First-principles data

r2SCAN+rVV10 gives ScInF6 (space group R-3) a density-of-states mass of the electrons of 0.69 mₑ, an electron mass in the lightest direction of 0.67 mₑ, an electron mass in the heaviest direction of 0.72 mₑ, an electrons' distance to the next band at their edge of 1.14 eV, a density-of-states mass of the holes of 22.38 mₑ and a hole mass in the lightest direction of 9.48 mₑ.